compound; space group; functional; result
Ti5TaRu4; P4/mmm, tetragonal; r2SCAN; compression modulus 209 GPa
ScHf2Pd3; Imma; r2SCAN; "400–700 nm absorption cross section per volume of a sphere in water in the small-particle limit 28 μm²/μm³; 700–1350 nm absorption cross section per volume of a sphere in water in the small-particle limit 6.4 μm²/μm³"
Mg3CoAl3Ge2; P-62m, hexagonal; r2SCAN; "Co 3d partial density of states at the Fermi level per eV per Co atom 0.31; Al 3p partial density of states at the Fermi level per eV per Al atom 0.15; Ge 4s partial density of states at the Fermi level per eV per Ge atom 0.012; Ge 4p partial density of states at the Fermi level per eV per Ge atom 0.43"
NpO2(SO4); P21/c, monoclinic; HSE06; calculated smallest valence-to-conduction band separation at the same k-point 3.42 eV
Rb2AgU2S6; C2/m, monoclinic; r²SCAN+rVV10; "mh* along a 0.61 m0; mh* (∥ b) 0.95 m0"
La2SbTe; Pmmn, orthorhombic; r²SCAN+rVV10; "ε2 at 0.5 eV excluding the intraband (Drude) term 2.3; ε2 at 0.75 eV excluding the intraband (Drude) term 0.61; ε2 at 1 eV excluding the intraband (Drude) term 0.33; ε2 at 1.25 eV excluding the intraband (Drude) term 0.43; ε2 at 1.5 eV excluding the intraband (Drude) term 1.2; ε2 at 2 eV excluding the intraband (Drude) term 5.2"
BaSrPt8B2; P6/mmm, hexagonal; r2SCAN; formation energy from the elements -0.65 eV/atom
Bi2ZnS4; C2/m; r2SCAN; "bulk modulus divided by modulus of rigidity 2.67; longitudinal speed of sound 2.78 km/s; shear-wave speed cs 1.39 km/s; Debye velocity 1.56 km/s; ΘD 161 K; minimal lattice thermal conductivity (k_min) 0.37 W/m-K"